Simulation summary

Formula, Symmetry, Method, Incompressibility [GPa]
CdZnTe2, Cm, GGA-PBEsol, 45
Nb₂LuYO₈, "P1, triclinic", MACE-MPA-0 (machine-learned potential), 156
BiSb₃Se₄Te₂, "Pm, monoclinic", PET-OMAD-S+D3(BJ) (machine-learned potential), 48
YNbO4, P2/c, SevenNet-0+D3(BJ) (machine-learned potential), 145
Mn₆NdSiGe₅, "P6̄m2, hexagonal", MACE-MPA-0 (machine-learned potential), 110
Ni2Cu3, Immm, PET-OMat-S (machine-learned potential), 167
ordered Zn₀.₅Cd₀.₅O, "P4/mmm, tetragonal", r²SCAN, 165
ordered Cd₀.₅Zn₀.₅Te₀.₂₅Se₀.₇₅, "R3m, rhombohedral", LDA, 57
AlWN₂, "P3m1, trigonal", MACE-MPA-0 (machine-learned potential), 229
ordered MgSn₀.₇₅Si₀.₂₅N₂, "R3m, rhombohedral", PET-OMAD-S (machine-learned potential), 128
cubic NbSrO₃, -, LDA, 210
Y2Sc3N5, C2/m, SevenNet-l3i5 (machine-learned potential), 177